Simulation summary

According to HSE06, B₃N₄Ti (space group Pm) has a lowest optical phonon at the zone centre (negative if imaginary) of 202.4 cm⁻¹.

At the r²SCAN+SOC level, Ge₅SSeTe₃ (space group Cm) (+1% biaxial strain in the (001) plane) shows a volume of 26.3 Å³ per atom.

At the CHGNet 0.3.0 (machine-learned potential) level, Co₇NiTi₄ (space group P2/m) (at 5 GPa) shows a volume of 11.9 Å³ per atom.

According to GGA-PBEsol, Ir₇Rh (space group Fm3̄m) has a volume of 14.0 Å³ per atom.

At the HSE06 level, TaMo (space group Cmme) shows a computed band gap of 0.00 eV.

At the optB86b-vdW level, Ag₃AuSe₂ (space group R32) shows a density of states within about 0.2 eV of the Fermi level of 0.067 states/eV per atom.

At the r²SCAN level, CMoSiW (space group Pmm2) shows a density of states within about 0.2 eV of the Fermi level of 0.447 states/eV per atom, a mean Fermi velocity of 3.895 10⁵ m/s, a Drude plasma energy (mean over directions) of 4.184 eV and a resistivity times mean free path, ρλ (mean over directions) of 13.43 10⁻¹⁶ Ω m².

According to r²SCAN, ordered Si₁.₅Ge₀.₅C (space group I4̄m2) (+3% biaxial strain in the (100) plane) has a volume of 13.5 Å³ per atom.